DFT results

According to optB88-vdW//rev-vdW-DF2, CO-precovered Ir(111) (5.8 CO per nm²) with adsorbed IrH(CO)4 (1.03 nm² surface supercell) (remark: the same calculation in rev-vdW-DF2 missed its lab check on clean surfaces; the layer rearranges into a higher form than its reference, and a lower one may exist; an adsorbed state may be short-lived; it may split as it lands) has an E_ads (negative if bound) of -2.32 eV.
According to TASK, O vacancy with added H near the amorphous Al2O3/amorphous SiO2 interface (a-Al2O3 side of interface 1, d = 5.2 Å) (remark: one site in one model; the passivant doesn't stay bonded at the defect; includes a wider rearrangement of the stack; its depth differs with its charge; the same calculation in HSE06 missed its lab check) has an E(+3/+1) − E_V, with E_V of amorphous Al2O3 of 2.70 eV.
At the r2SCAN+rVV10//rev-vdW-DF2 level, the reaction ZrBr* → Zr* + Br* on Al-terminated D023-ZrAl3(110) (remark: this method puts whole depositions too far uphill) shows a ΔE_rxn (species adsorbed separately) of 0.74 eV.
According to LC-ωPBE-D3(BJ)/SMD//B3LYP-D4, the aqueous reaction HOCl + Ge(OH)3(SiH3) → HCl + Ge(OH)3(OSiH3) (undissociated molecules at 1 mol/L in pure water, no explicit solvent) (remark: checked against only a few measurements) has a Gibbs free energy change for the reaction at 25 °C of -360.5 kJ/mol.